{"compound": "HfTi2VSe8", "system": "phosphorus dopant on a selenium site (next to 1 Hf and 2 Ti) in a sheet, 1 out of 16", "method": "N12", "electronic density of states near the Fermi level (within about 0.4 eV) [states/eV per atom]": 0.540, "total magnetization of the cell [μB]": 0.000, "highest spin moment of any atom [μB]": 0.000}
{"compound": "cubic Pt7In", "space_group": "Fm-3m, no. 225", "system": "silver dopant on an indium site, 1 out of 4", "method": "r²SCAN", "electronic density of states near the Fermi level (within about 0.4 eV) [states/eV per atom]": 0.980}
{"compound": "tetragonal ordered Hf4.5Ti0.5In", "space_group": "P4/mmm, no. 123", "method": "mBEEF", "electronic density of states near the Fermi level (within about 0.4 eV) [states/eV per atom]": 1.031}
{"compound": "rhombohedral CuGeAsS", "space_group": "R3m, no. 160", "method": "DFT-LDA", "electronic density of states near the Fermi level (within about 0.4 eV) [states/eV per atom]": 0.122}
{"compound": "Ti2Ni9Sb", "space_group": "P4/mmm", "system": "Si substituting for Sb, 1 in 4", "method": "GGA-PBEsol", "electronic density of states near the Fermi level (within about 0.4 eV) [states/eV per atom]": 0.446}
{"compound": "hexagonal Hf3ZrIn3", "space_group": "P63/m, no. 176", "system": "neutral boron in an interstitial position, supercell of 28 atoms", "method": "HSE12", "electronic density of states near the Fermi level (within about 0.4 eV) [states/eV per atom]": 0.412}
{"compound": "L12 VPd3", "system": "molybdenum dopant on a vanadium site, 1 out of 8", "method": "mBEEF", "electronic density of states near the Fermi level (within about 0.4 eV) [states/eV per atom]": 0.827, "spin polarization near the Fermi level [%]": 58.98, "total magnetization of the cell [μB]": 11.53, "highest spin moment of any atom [μB]": 1.906}
{"compound": "trigonal Ta3Nb2Mo2P7", "space_group": "P3m1, no. 156", "system": "zirconium dopant on a niobium site (site 2 of 2), 1 out of 6", "method": "GGA-PBEsol", "electronic density of states near the Fermi level (within about 0.4 eV) [states/eV per atom]": 0.341}
{"compound": "tetragonal Y2AuAg3", "space_group": "P4mm, no. 99", "method": "GGA-PBEsol", "electronic density of states near the Fermi level (within about 0.4 eV) [states/eV per atom]": 0.364}
{"compound": "BaAu2GeSn", "space_group": "P4/nmm", "system": "neutral Ba interstitial, 30-atom cell", "method": "HISS", "electronic density of states near the Fermi level (within about 0.4 eV) [states/eV per atom]": 0.311}
{"compound": "orthorhombic Sr2Ni3RuGe4", "space_group": "C222, no. 21", "method": "r²SCAN", "electronic density of states near the Fermi level (within about 0.4 eV) [states/eV per atom]": 0.508}
{"compound": "trigonal HfV8Mo3", "space_group": "P3m1, no. 156", "system": "tantalum dopant on a vanadium site (site 4 of 4), 1 out of 24", "method": "GGA-PBEsol", "electronic density of states near the Fermi level (within about 0.4 eV) [states/eV per atom]": 0.836}
{"compound": "tetragonal Nb6WRh", "space_group": "I4/mmm, no. 139", "system": "neutral antisite rhodium on the niobium sublattice (8-fold site), supercell of 32 atoms", "method": "GGA-PBEsol", "electronic density of states near the Fermi level (within about 0.4 eV) [states/eV per atom]": 0.806}
{"compound": "monoclinic Y6C2PS3", "space_group": "C2/m, no. 12", "system": "silicon dopant on a carbon site, 1 out of 6", "method": "WC", "electronic density of states near the Fermi level (within about 0.4 eV) [states/eV per atom]": 0.178}
{"compound": "cubic Y4Bi3", "space_group": "I-43d, no. 220", "system": "neutral yttrium self-interstitial, supercell of 28 atoms", "method": "mBEEF", "electronic density of states near the Fermi level (within about 0.4 eV) [states/eV per atom]": 0.879}
{"compound": "monoclinic Ca2Rh2SiGeN2", "space_group": "P21/m, no. 11", "method": "vdW-DF2", "electronic density of states near the Fermi level (within about 0.4 eV) [states/eV per atom]": 0.213}
{"compound": "orthorhombic TaWSe4", "space_group": "Pmma, no. 51", "method": "HSE", "electronic density of states near the Fermi level (within about 0.4 eV) [states/eV per atom]": 0.328}
{"compound": "tetragonal Sc9HfAl2", "space_group": "P4/mmm, no. 123", "system": "neutral aluminum self-interstitial, supercell of 24 atoms", "method": "MVS", "electronic density of states near the Fermi level (within about 0.4 eV) [states/eV per atom]": 1.084}
{"compound": "monoclinic BaSr2SnN", "space_group": "P2/m, no. 10", "method": "HSE", "electronic density of states near the Fermi level (within about 0.4 eV) [states/eV per atom]": 0.829}
{"compound": "monoclinic ordered Sn0.6Ge0.4", "space_group": "Cm, no. 8", "method": "r²SCAN", "electronic density of states near the Fermi level (within about 0.4 eV) [states/eV per atom]": 0.413}
{"compound": "tetragonal Fe2Co3", "space_group": "I4/mmm, no. 139", "system": "iridium dopant on a cobalt site (8-fold site), 1 out of 15", "method": "mBEEF", "electronic density of states near the Fermi level (within about 0.4 eV) [states/eV per atom]": 0.436, "spin polarization near the Fermi level [%]": -33.80, "total magnetization of the cell [μB]": 54.87, "highest spin moment of any atom [μB]": 2.922}
{"compound": "Hf6PdGa2", "space_group": "P-62m", "system": "neutral Ga vacancy, 27-atom cell", "method": "BLYP", "electronic density of states near the Fermi level (within about 0.4 eV) [states/eV per atom]": 0.988}
{"compound": "beta-CeZnPO", "method": "r²SCAN", "electronic density of states near the Fermi level (within about 0.4 eV) [states/eV per atom]": 0.434, "spin polarization near the Fermi level [%]": 88.00, "highest spin moment of any atom [μB]": 0.929}
{"compound": "tetragonal Nb4N5", "space_group": "I4/m, no. 87", "system": "phosphorus dopant on a nitrogen site (4-fold site), doped with 5% phosphorus", "method": "HSE12", "electronic density of states near the Fermi level (within about 0.4 eV) [states/eV per atom]": 0.163}
{"compound": "trigonal NiAgCu2In2", "space_group": "P3m1, no. 156", "system": "cadmium dopant on a silver site, 1 out of 6", "method": "DFT-LDA", "electronic density of states near the Fermi level (within about 0.4 eV) [states/eV per atom]": 0.335}
{"compound": "Pt5Zn", "space_group": "P4/mmm", "method": "r²SCAN", "electronic density of states near the Fermi level (within about 0.4 eV) [states/eV per atom]": 1.001}
{"compound": "orthorhombic ordered NiGe0.25Si0.75", "space_group": "Cmc21, no. 36", "system": "aluminum dopant on a silicon site (next to 6 Ni and 2 Si), doped with 8.33% aluminum", "method": "HSE", "electronic density of states near the Fermi level (within about 0.4 eV) [states/eV per atom]": 0.198}
{"compound": "triclinic CsHg", "space_group": "P-1, no. 2", "system": "gold dopant on a mercury site (7-fold site), 1 out of 16", "method": "HSE", "electronic density of states near the Fermi level (within about 0.4 eV) [states/eV per atom]": 0.587}
{"compound": "Pd11In5", "space_group": "P2/m", "method": "r²SCAN", "electronic density of states near the Fermi level (within about 0.4 eV) [states/eV per atom]": 0.349}
{"compound": "Ta5MoN6", "space_group": "P31m", "method": "r²SCAN", "electronic density of states near the Fermi level (within about 0.4 eV) [states/eV per atom]": 0.282}
{"compound": "hexagonal Mg14GaSn", "space_group": "P-6m2, no. 187", "system": "neutral magnesium vacancy (next to 12 Mg), supercell of 32 atoms", "method": "r2SCAN+rVV10", "electronic density of states near the Fermi level (within about 0.4 eV) [states/eV per atom]": 0.399}
{"compound": "cubic W3Ag", "space_group": "Pm-3m, no. 221", "system": "neutral antisite silver on the tungsten sublattice, supercell of 32 atoms", "method": "GGA-PBEsol", "electronic density of states near the Fermi level (within about 0.4 eV) [states/eV per atom]": 0.595}